DFT results

## ZrNbN2 (space group P4/mmm), +1% uniaxial strain along [001]
GGA-PBEsol results
average DOS within approximately ±0.2 eV of the Fermi level: 0.439 states/eV per atom
strain-induced change in total energy: 1.636 meV atom⁻¹
uniaxial tensile stress (negative in compression): 5.556 GPa

## Au3AgIn (space group P3m1), +2% biaxial strain in the (0001) plane, other dimensions held
LAK results
average DOS within approximately ±0.2 eV of the Fermi level: 0.302 states/eV per atom